DFT results

K2SbOF5 (P4nc), (110) surface | r2SCAN+rVV10 | surface energy: 0.45 J/m²
Na7O2(PO4) (#4), (011) surface, another cut | r²SCAN | surface energy: 0.52 J/m²
Sm2Pt3Ge5 (#72), (010) surface | r²SCAN | surface energy: 1.05 J/m²
ZnRe2O8 (#164), (01-11) surface | r²SCAN | surface energy: 0.19 J/m²
Bi2O3 (#227), (331) surface | r2SCAN+rVV10 | surface energy: 0.31 J/m²
NiFe2O4 (#122), (001) surface | r²SCAN | surface energy: 1.45 J/m²
ScNiGa5 (#123), (113) surface, no spin | r²SCAN | surface energy: 1.06 J/m²
Ta35MoN18 (#8), (11-2) surface | r²SCAN | surface energy: 3.13 J/m²
La2Y3TaWO12 (C2), (10-1) surface | r²SCAN | surface energy: 1.28 J/m²
SrCa2Be2ZnSi3 (Cmcm), (011) surface | LDA | surface energy: 1.15 J/m²
IrPt3Si2 (Pmmm), (012) surface | r²SCAN | surface energy: 2.10 J/m²
Y5Rh4 (#62), (001) surface | r²SCAN | surface energy: 1.26 J/m²
GeOs4Te7 (#146), (11-23) surface | r²SCAN | surface energy: 1.01 J/m²
SrCu2O3 (#65), (111) surface | r2SCAN+U | surface energy: 0.88 J/m²
Ga8Al7PbAs15S (#8), (110) surface | r²SCAN | surface energy: 0.63 J/m²
BaMo6O12 (#148), (12-32) surface | r²SCAN (remark: may be polar) | surface energy: 1.16 J/m²